First-principles data

## decomposition of Co(CO)₃(NO)* to Co(CO)₂(NO)* + CO* on Si-terminated CoSi₂(111) with an overlayer of 16.1 Si atoms nm⁻², 1.12 nm² cell
r2SCAN+rVV10//rev-vdW-DF2 results
remark: the same calculation in rev-vdW-DF2 missed its lab check on clean surfaces' barriers
activation barrier relative to the adsorbed reactant: 1.26 eV
activation energy of the reverse reaction from the separately adsorbed products: 0.66 eV
ETS relative to the gas-phase reactant: 0.17 eV

## reaction Mo(PhEt)2* → Mo(cyclo[C(CHCH3)CHCHCHCHCH])(PhEt)* + H* on Mo(110) precovered with 4.6 H per nm², 1.75 nm² cell, PhEt: ethylbenzene
rev-vdW-DF2 results
remark: this method missed its lab check on clean surfaces' barriers
activation barrier relative to the adsorbed reactant: 0.23 eV
difference in gas-referenced transition-state energy between the covered and clean surfaces (covered − clean): 0.10 eV

## CH₃C(C)CHC(CH)CH₃(ads) → CH₃C(C)CHC(C)CH₃(ads) + H(ads) on the Ru(0001) surface
optB88-vdW//rev-vdW-DF2 results
remark: the same calculation in rev-vdW-DF2 missed its lab check
activation barrier relative to the adsorbed reactant: 0.19 eV

## reaction SiHF₃* → SiHF₂* + F* on Ru/Si-terminated CsCl-type RuSi(110)
RPBE//rev-vdW-DF2 results
remark: a pose with a barely broken bond is lower; the barrier may be too low, as DFT didn't follow the whole path; it probably has a faster way to split; DFT didn't follow the whole path; the reactant is unbound in this method, so this means little
activation barrier relative to the adsorbed reactant: 1.36 eV

## dissociation of adsorbed SiClCH₃ into adsorbed SiCH₃ and an adsorbed Cl atom on Si-terminated MnP-type RhSi(011) (axes b < a < c)
r2SCAN+rVV10//rev-vdW-DF2 results
remark: the same calculation in rev-vdW-DF2 missed its lab check
activation barrier relative to the adsorbed reactant: 0.25 eV

## reaction AlH2(Cp)* → AlH(Cp)* + H* on Al/Co-terminated CoAl(110)
optB88-vdW//rev-vdW-DF2 results
remark: the same calculation in rev-vdW-DF2 missed its lab check
activation barrier relative to the adsorbed reactant: 0.05 eV
ETS relative to the gas-phase reactant: -3.52 eV

## Pt(111): cyclo[CH(CH₃)CH₂CH₂CH₂CH₂]* → cyclo[C(CH₃)CH₂CH₂CH₂CH₂]* + H*
rev-vdW-DF2 results
remark: this method missed its lab check
activation barrier relative to the adsorbed reactant: 0.79 eV
ETS relative to the gas-phase reactant: 0.01 eV

## the reaction CH3C* → CH3* + C* on Ni-terminated δ-Ni2Si(100) (axes b < a < c)
RPBE//rev-vdW-DF2 results
activation barrier relative to the adsorbed reactant: 1.21 eV

## SiClI(a) → SiCl(a) + I(a) on the Si-terminated (112) face of the tetragonal polymorph of WSi₂
r2SCAN+rVV10//rev-vdW-DF2 results
remark: the same calculation in rev-vdW-DF2 missed its lab check; the saddle is mainly another motion than the bond's breaking
activation barrier relative to the adsorbed reactant: 0.10 eV

## reaction Hf(CH3NCH2)(N(CH3)2)* → Hf(N(CH3)2)* + CH3NCH2* on Hf/N-terminated HfN(100)
RPBE//rev-vdW-DF2 results
remark: the program warned about an electronic state; the saddle has no imaginary mode on a rigid slab
activation barrier relative to the adsorbed reactant: 2.12 eV

## reaction AlCpCl2* → AlCl2* + (Cp)* on Al/Ni-terminated NiAl(110)
optB88-vdW//rev-vdW-DF2 results
remark: the same calculation in rev-vdW-DF2 missed its lab check
activation barrier relative to the adsorbed reactant: 0.44 eV
ETS relative to the gas-phase reactant: -1.33 eV

## reaction Ta(CH3C(CH2)(CH3)N)(N(CH3)2)3* → Ta(N(CH3)2)3* + CH3C(CH2)(CH3)N* on Al-terminated Al3Ta(110)
RPBE//rev-vdW-DF2 results
activation barrier relative to the adsorbed reactant: 2.13 eV

## C₂H₆(ads) → C₂H₅(ads) + H(ads) on the Cu(111) surface
optB88-vdW//rev-vdW-DF2 results
remark: the same calculation in rev-vdW-DF2 missed its lab check
activation barrier relative to the adsorbed reactant: 1.53 eV
ETS relative to the gas-phase reactant: 1.27 eV

## loss of one H atom from adsorbed CH₃CH to the N/Ti-terminated TiN(100) surface, leaving CH₃C* and H*
rev-vdW-DF2 results
remark: this method missed its lab check
activation barrier relative to the adsorbed reactant: 1.02 eV

## surface reaction SiOCH₃* → CH₃O* + Si* on the Si-terminated NbSi₂(101̄2) surface
RPBE//rev-vdW-DF2 results
activation barrier relative to the adsorbed reactant: 1.14 eV

## NiSi(111) surface step SiN(CH₃)₂(a) → N(CH₃)₂(a) + Si(a) (Ni/Si-terminated face)
RPBE//rev-vdW-DF2 results
activation barrier relative to the adsorbed reactant: 0.34 eV

## the reaction N2H4* → NH2NH* + H* on Ir(111) precovered with 7.8 NH per nm², 1.03 nm² cell
r2SCAN+rVV10//rev-vdW-DF2 results
remark: the same calculation in rev-vdW-DF2 missed its lab check on clean surfaces' barriers; the layer rearranges into a higher form than its reference, and a lower one may exist
activation barrier relative to the adsorbed reactant: 0.97 eV
activation energy of the reverse reaction from the separately adsorbed products: 1.11 eV

## the reaction SiHF* → SiF* + H* on Si-terminated TaSi2(10-12)
optB88-vdW//rev-vdW-DF2 results
remark: the same calculation in rev-vdW-DF2 missed its lab check; the surface itself rearranges
activation barrier relative to the adsorbed reactant: 0.22 eV

## the reaction MoO(NH3)Cl3* → MoOCl3* + NH3* on Mo/N-terminated β-Mo2N(001)
RPBE//rev-vdW-DF2 results
remark: only an estimate, as no saddle converged
activation barrier relative to the adsorbed reactant: 0.73 eV

## loss of one Cl atom from adsorbed Al(C₂H₅)Cl₂ to the Al/Ir-terminated IrAl(110) surface, leaving Al(C₂H₅)Cl* and Cl*
rev-vdW-DF2 results
remark: this method missed its lab check
activation barrier relative to the adsorbed reactant: 0.31 eV
ETS relative to the gas-phase reactant: -1.73 eV

## reaction RhCp(CO)2* → Rh(cyclo[CCHCHCHCH])(CO)2* + H* on Rh(211)
optB88-vdW//rev-vdW-DF2 results
remark: the same calculation in rev-vdW-DF2 missed its lab check; a bond is so stretched that an adsorbate may be little more than its pieces; the barrier may be too low, as DFT didn't follow the whole path; it probably has a faster way to split
activation barrier relative to the adsorbed reactant: 0.56 eV

## the reaction MoCl3* → MoCl2* + Cl* on Si-terminated tetragonal MoSi2(112)
r2SCAN+rVV10//rev-vdW-DF2 results
remark: the same calculation in rev-vdW-DF2 missed its lab check
activation barrier relative to the adsorbed reactant: 0.24 eV

## SiBrCl₂(ads) → SiCl₂(ads) + Br(ads) on Si-terminated C54-phase TiSi₂(111)
rev-vdW-DF2 results
remark: this method missed its lab check
activation barrier relative to the adsorbed reactant: 0.12 eV

## loss of one F atom from adsorbed Al(CH₃)₂ClF to the Al/Rh-terminated RhAl(110) surface, leaving Al(CH₃)₂Cl* and F*
rev-vdW-DF2 results
remark: this method missed its lab check; only an estimate, as no saddle converged
activation barrier relative to the adsorbed reactant: 0.90 eV